Ba3FeMo2O9 (space group P4/mmm)
functional: DFT-r2SCAN
E_form: -2.6 eV atom⁻¹

LiGaAl2GeAs4 (space group R3m)
functional: DFT-r2SCAN
E_form: -0.5 eV atom⁻¹

Li5Sn2Bi (space group P4/nmm)
functional: DFT-r2SCAN
E_form: -0.4 eV atom⁻¹

YSc3V2B12 (space group P6/mmm)
functional: DFT-r2SCAN
E_form: -0.8 eV atom⁻¹

silver titanate (space group P63/mcm)
functional: r2SCAN+U
E_form: -1.7 eV atom⁻¹

BiS2 (space group C2/m)
functional: r2SCAN+rVV10
E_form: -0.4 eV atom⁻¹

HfTaW3Re (space group R3m)
functional: DFT-r2SCAN
E_form: -0.1 eV atom⁻¹

CsErO2 (space group Pbca)
functional: r2SCAN+rVV10
E_form: -2.9 eV atom⁻¹